Calculated properties

compound, space group, functional, K0 [GPa]
Rb8Li8Mg7NiO16, "Cm, #8", DFT-r2SCAN, 59